DFT results

[r²SCAN+rVV10 with HSE06 band edges] Im3̄ CoSb₃(110)/C2/m Ga₄GeO₈(001) heterostructure: valence band offset Ev(CoSb₃) − Ev(Ga₄GeO₈) = 3.72 eV, conduction band offset Ec(CoSb₃) − Ec(Ga₄GeO₈) = 0.264 eV
[r²SCAN+rVV10 with HSE06 band edges] P4̄3m Cu₃VSe₄(100)/Fd3̄m Si(100) heterostructure: valence band offset Ev(Cu₃VSe₄) − Ev(Si) = -0.180 eV, conduction band offset Ec(Cu₃VSe₄) − Ec(Si) = 0.401 eV
[r²SCAN+rVV10 with HSE06 band edges] F4̄3m GaP(110)/F4̄3m BAs(110) heterostructure: valence band offset Ev(GaP) − Ev(BAs) = -0.736 eV, conduction band offset Ec(GaP) − Ec(BAs) = -0.277 eV
[r²SCAN+rVV10 with HSE06 band edges] P6₃/mmc Zr₂N₂S(0001)/P6₃mc ZnO(101̄0) heterostructure: valence band offset Ev(Zr₂N₂S) − Ev(ZnO) = 1.57 eV, conduction band offset Ec(Zr₂N₂S) − Ec(ZnO) = 0.479 eV
[r²SCAN+rVV10 with HSE06 band edges] Fm3̄m Cs₂TeBr₆(111)/P6₃/mmc MoTe₂(0001) heterostructure: valence band offset Ev(Cs₂TeBr₆) − Ev(MoTe₂) = -1.17 eV, conduction band offset Ec(Cs₂TeBr₆) − Ec(MoTe₂) = 0.0576 eV
[r²SCAN+rVV10 with HSE06 band edges] P2₁/c SrNb₂O₆(010)/R3m BaTiO₃(112̄0) heterostructure: valence band offset Ev(SrNb₂O₆) − Ev(BaTiO₃) = -0.602 eV, conduction band offset Ec(SrNb₂O₆) − Ec(BaTiO₃) = 0.242 eV
[r²SCAN+rVV10 with HSE06 band edges] F4̄3m CdSe(110)/F4̄3m BeTe(100) heterostructure: valence band offset Ev(CdSe) − Ev(BeTe) = -0.922 eV, conduction band offset Ec(CdSe) − Ec(BeTe) = -1.92 eV
[r²SCAN+rVV10 with HSE06 band edges] F-43m GaP(100) on Pm-3m PbTiO3(100): valence band offset Ev(GaP) − Ev(PbTiO₃) = 1.48 eV, conduction band offset Ec(GaP) − Ec(PbTiO₃) = 0.982 eV
[r²SCAN+rVV10 with HSE06 band edges] Fm3̄m CaF₂(110)/Fd3̄m MgSc₂S₄(110) heterostructure: valence band offset Ev(CaF₂) − Ev(MgSc₂S₄) = -4.12 eV, conduction band offset Ec(CaF₂) − Ec(MgSc₂S₄) = 2.77 eV
[r²SCAN+rVV10 with HSE06 band edges] Fm3̄m SrTe(100)/P4₂/mnm TiO₂(100) heterostructure: valence band offset Ev(SrTe) − Ev(TiO₂) = 2.75 eV, conduction band offset Ec(SrTe) − Ec(TiO₂) = 1.57 eV
[r²SCAN+rVV10 with HSE06 band edges] Pnnm InS(010)/P4̄m2 AlInP₂(100) [zincblende (110)] heterostructure: valence band offset Ev(InS) − Ev(AlInP₂) = 0.00549 eV, conduction band offset Ec(InS) − Ec(AlInP₂) = -0.294 eV
[r²SCAN+rVV10 with HSE06 band edges] Pmc2₁ ScAlN₂(010) [wurtzite (10-10)]/P3₂21 SiO₂(101̄1) heterostructure, lattice match 4: valence band offset Ev(ScAlN₂) − Ev(SiO₂) = 2.85 eV, conduction band offset Ec(ScAlN₂) − Ec(SiO₂) = -0.801 eV
[r²SCAN+rVV10 with HSE06 band edges] R3̄m Sb₂Te₃(0001)/R3̄m UO₂F₂(0001) heterostructure: valence band offset Ev(Sb₂Te₃) − Ev(UO₂F₂) = 3.48 eV, conduction band offset Ec(Sb₂Te₃) − Ec(UO₂F₂) = -0.620 eV
[r²SCAN+rVV10 with HSE06 band edges] C2/m As₂Te₃(001)/Pnma SnS(100) heterostructure: valence band offset Ev(As₂Te₃) − Ev(SnS) = 0.0300 eV, conduction band offset Ec(As₂Te₃) − Ec(SnS) = -0.534 eV
[r²SCAN+rVV10 with HSE06 band edges] P-3m1 TiS2(0001) on P63mc MgTe(10-10): valence band offset Ev(TiS₂) − Ev(MgTe) = 0.398 eV, conduction band offset Ec(TiS₂) − Ec(MgTe) = -2.10 eV
[r²SCAN+rVV10 with HSE06 band edges] P42/nmc ZrO2(001) on P42/mnm SnO2(100): valence band offset Ev(ZrO₂) − Ev(SnO₂) = -0.247 eV, conduction band offset Ec(ZrO₂) − Ec(SnO₂) = 2.59 eV
[r²SCAN+rVV10 with HSE06 band edges] P-4m2 CdZnTe2(001) [zincblende (100)] on P-3m1 BaMg2P2(10-11), fit 2: valence band offset Ev(CdZnTe₂) − Ev(BaMg₂P₂) = 0.167 eV, conduction band offset Ec(CdZnTe₂) − Ec(BaMg₂P₂) = -0.0600 eV
[r²SCAN+rVV10 with HSE06 band edges] Pm3̄m SrZrO₃(100)/P4₂/mnm MgF₂(100) heterostructure: valence band offset Ev(SrZrO₃) − Ev(MgF₂) = 3.04 eV, conduction band offset Ec(SrZrO₃) − Ec(MgF₂) = -1.75 eV
[r²SCAN+rVV10 with HSE06 band edges] Fm3̄m CsF(100)/P6₃mc CdSe(101̄0) heterostructure: valence band offset Ev(CsF) − Ev(CdSe) = -2.80 eV, conduction band offset Ec(CsF) − Ec(CdSe) = 3.09 eV
[r²SCAN+rVV10 with HSE06 band edges] P2/c ZnWO₄(010)/I4₁/a ZrGeO₄(001) heterostructure: valence band offset Ev(ZnWO₄) − Ev(ZrGeO₄) = 0.0768 eV, conduction band offset Ec(ZnWO₄) − Ec(ZrGeO₄) = -1.40 eV
[r²SCAN+rVV10 with HSE06 band edges] I4/mmm La2O2Te(103) on F-43m AlSb(110): valence band offset Ev(La₂O₂Te) − Ev(AlSb) = -1.07 eV, conduction band offset Ec(La₂O₂Te) − Ec(AlSb) = -0.0102 eV
[r²SCAN+rVV10 with HSE06 band edges] I41/amd TiO2(112) on R-3m Bi2Te3(0001): valence band offset Ev(TiO₂) − Ev(Bi₂Te₃) = -2.94 eV, conduction band offset Ec(TiO₂) − Ec(Bi₂Te₃) = 0.394 eV
[r²SCAN+rVV10 with HSE06 band edges] P6₃/mmc MoTe₂(0001)/C2/m MnPS₃(001) heterostructure: valence band offset Ev(MoTe₂) − Ev(MnPS₃) = 1.73 eV, conduction band offset Ec(MoTe₂) − Ec(MnPS₃) = -0.0485 eV
[r²SCAN+rVV10 with HSE06 band edges] R3m InGaZnO₄(112̄0)/Pnnm InS(010) heterostructure: valence band offset Ev(InGaZnO₄) − Ev(InS) = -2.34 eV, conduction band offset Ec(InGaZnO₄) − Ec(InS) = -1.24 eV